ZnAg2Sc in Cmcm, no. 63, (001)-oriented surface, 6.9 Å thick film by r²SCAN → density of states within about 0.2 eV of the Fermi level 1.030 states/eV per atom
V2NbC2 in R-3m, no. 166, (11-20)-oriented surface, 9.0 Å thick film by HSE → density of states within about 0.2 eV of the Fermi level 0.453 states/eV per atom
Mn2TaSi in Fm-3m, no. 225, (110)-oriented surface, 4.1 Å thick film by HSE → density of states within about 0.2 eV of the Fermi level 0.248 states/eV per atom, spin polarisation near the Fermi level -29.15 %, largest spin moment on one atom 3.275 μB
Ni2TbB2C in I4/mmm, no. 139, (100)-oriented surface, 7.0 Å thick film by HSE12 → density of states within about 0.2 eV of the Fermi level 0.241 states/eV per atom, spin polarisation near the Fermi level 3.30 %, largest spin moment on one atom 5.992 μB